Calculated properties

We ran harmonic transition-state theory on r²SCAN+rVV10//rev-vdW-DF2 on Cp–SiI bond breaking, cyclo[CH(SiI)CHCHCHCH]* → (Cp)* + SiI*, on Ni/Si-terminated NiSi (010) (lattice parameters b < a < c) (remark: the same calculation in rev-vdW-DF2 missed its lab check on barriers) and found that its log10 k<sub>f</sub>(200 °C) in s⁻¹ is 5.2, its log10 k<sub>f</sub>(300 °C) in s⁻¹ is 6.7, its log10 k<sub>f</sub>(400 °C) in s⁻¹ is 7.8 and its log10 of the reverse rate constant in s⁻¹ at 300 °C, per site at unit coverages is 4.3.